Simulation summary

cubic Y2O3, hydrogen in an interstitial position adjacent to an aluminum-on-yttrium substitution, charge 0, spin 1/2, on the Y site with 6 O at a mean 2.28 Å, about C1 symmetry, nucleus: Y with 6 O at 2.20 to 2.46 Å, 3.97 Å from the atom with the most spin / HSE06 (remark: this charge is never the stable one; the isotropic part lacks core polarization) / ⁸⁹Y HFC principal value (smallest in magnitude) -14.4 MHz / intermediate-magnitude principal value of the ⁸⁹Y hyperfine tensor -14.5 MHz / ⁸⁹Y hyperfine A-tensor eigenvalue of largest magnitude -21.7 MHz